Computed values

## magnesium aluminum oxide spinel, Pd dopant on an Al site (PdAl), best-case growth conditions for incorporation, μ_Pd = -0.08 eV and μ_Al = -6.77 eV with the elemental standard states as zero
r2SCAN with HSE06 band edges results
remark: not checked against measurements
energy of formation for net charge +1 with the electron chemical potential at the VBM: -2.06 eV
energy of formation for net charge 0 with the electron chemical potential at the VBM: 1.13 eV
energy of formation for net charge -1 with the electron chemical potential at the VBM: 5.10 eV
energy of formation for net charge -2 with the electron chemical potential at the VBM: 10.90 eV
formation energy for EF in the middle of the band gap: 1.13 eV